{"formula": "amorphous InGaZnO4 (cooled at 3 K/ps)", "case": "Zn atom (bonded to 4 O; 2.90 Å from the defect) at an O vacancy (charge 0; the missing O was bonded to 3 In; nearest metals In at 1.9 Å, In at 2.0 Å, In at 2.1 Å, Zn at 2.9 Å and Ga at 3.4 Å)", "xc": "r²SCAN", "remark": "not checked against measurements; a learned potential made the glass; with the core hole its sign may differ", "initial-state zinc 1s core-electron binding energy minus its mean value in the film without defects [eV]": -0.44, "initial-state Zn 1s core-level binding energy shift relative to the same atom in the defect-free structure [eV]": 0.19}